indium gallium oxide (amorphous, 3 In per 1 Ga), O atom (bonded to 3 In and 1 Ga; 3.58 Å from the defect) at interstitial H (charge -1; as a hydroxyl; nearest metals In at 2.6 Å, In at 2.6 Å, In at 3.2 Å, Ga at 3.2 Å and In at 3.3 Å) / r²SCAN (remark: not checked against measurements; a learned potential made the glass; it may ionize in a larger cell; metals trap two of the electrons, and in HSE06 such forms are almost never as stable as charge +1; without the cell's charged background, about 0.2 eV higher per unit of positive charge; with the core hole its sign may differ) / O 1s binding energy shift in the initial-state approximation, relative to the O mean in the pristine film: 0.60 eV / defect-induced initial-state shift in the O 1s binding energy of the same atom: -0.12 eV
YF3 (010) surface, reaction YCl2* + F* → Y vacancy + YFCl2(g) at a top Y atom (originally bonded to 8 F), 1.66 nm² supercell / rev-vdW-DF2//r²SCAN+rVV10 (remark: not checked against measurements) / desorption energy (E_des) of the etch product: 5.45 eV
splitting of the Ge-Ge bond by HF under aqueous conditions in the Ge(GeH3)3-GeH3 cluster representing germanium, 3 additional explicit water molecules, 1 M etchant, direct pathway without adduct formation / LC-ωPBE-D3(BJ)/SMD//B3LYP-D4 (remark: this method missed its lab check; the change with temperature is unreliable; ωB97M-V's barriers for Ge and SiGe are far above those from measured etch rates) / log₁₀(k_TST/s⁻¹) per bond (80 °C, [etchant] = 1 M): -16.4
moly disilicide (MoSi2) in I4/mmm, tetragonal, C11b phase, under uniaxial compressive stress along [110] / r²SCAN / deformation energy (0.8% compressive strain): 1.2 meV per atom / deformation energy (2% compressive strain): 7.9 meV per atom / deformation energy (4% compressive strain): 32.9 meV per atom / deformation energy (6% compressive strain): 77.1 meV per atom / deformation energy (8% compressive strain): 142.4 meV per atom / deformation energy (10% compressive strain): 230.6 meV per atom
wet-etch step in which aqueous NH2OH, reacting through its O, breaks the W-O bond of WO2(OH)-OWO2OH (cluster model for WO3), 3 additional explicit H₂O, etchant at 1 mol L⁻¹, path starting with binding of the new group at the metal center / ωB97M-V/SMD//B3LYP-D4 (remark: this method missed its lab check; the change with temperature is unreliable; rough, as its top isn't a saddle; B3LYP-D4 and ωB97M-V disagree, so the saddle may be misplaced; the metal has fewer neighbors than in many solids, so may react far more easily than its film; the metal may hold too few waters; ωB97M-V's barriers on metals are below measured ones; forms with a further bridge, which can be much lower, were left out) / activation free energy at 80 °C (largest rise from the reactants or any earlier minimum): 72.9 kJ/mol / log₁₀(k_TST/s⁻¹) per bond (80 °C, [etchant] = 1 M): 2.1
amorphous In-Ga-Zn oxide (In:Ga:Zn = 3:2:1), In atom (bonded to 5 O at 2.06 to 2.20 Å), defect-free, quenched sample 1 / HSE06 on r²SCAN geometries (remark: such values missed their lab check, which had only other elements; a learned potential made the glass; the sign means little, as η is near 1) / ¹¹⁵In quadrupolar coupling constant C_Q: 111 MHz
an SnS-type monolayer of SnTe, at -2% biaxial strain, relaxed from a polar start / r²SCAN (remark: not checked against measurements) / valence band edge referenced to the upper vacuum level: -3.964 eV / E_C − E_vac,top: -3.311 eV
amorphous TiO2 with 4.1 OH per nm², reaction O-H* + HfCl4 → O-HfCl3* + HCl at a full inhibitor layer of butanethiol (bound by BuSH + OH* → C4H9S* + H2O; 2.7 per nm²), less one molecule per cell,, 1.46 nm² cell, gas at 10 Pa / transition-state theory on optB88-vdW//r²SCAN+rVV10 (remark: not checked against measurements; an unconfirmed saddle; one patch of a glass that a learned potential made; with estimated vibrations) / log10 of the reaction probability per impingement at T = 250 °C: 0.0